Q: What does MACE-MPA-0 (machine-learned potential) give for PbSi6C4Ge3 (R3m) (remark: doubtful: it relaxed to a cell whose proportions differ from the given one's by over 8%)?
A: The energy of formation is 0.13 eV/atom.